Q: What does transition-state theory on optB88-vdW//r2SCAN+rVV10 (no better than guessing on published processes) give for the initial uptake of tricarbonyl(trimethylenemethane)ruthenium with no inhibitor on bare Ru(0001) versus amorphous SiO2 with 4.1 F per nm² (precursor at 10 Pa) (remark: r2SCAN+rVV10 missed its lab check on sticking probabilities; first steps on ideal surfaces, not a film's selectivity; one patch of a glass that a learned potential made; the slab has a lower form; this approach missed its lab check on selectivity; uptake on Ru(0001) may be too high; uptake on fluorinated SiO2 may be too low)?
A: The log10 of the uptake rate on Ru(0001) over that on fluorinated SiO2 (150 °C) is 19.2, the log10 of the uptake rate on Ru(0001) over that on fluorinated SiO2 (250 °C) is 16.2 and the log10 of the uptake rate on Ru(0001) over that on fluorinated SiO2 (350 °C) is 14.2.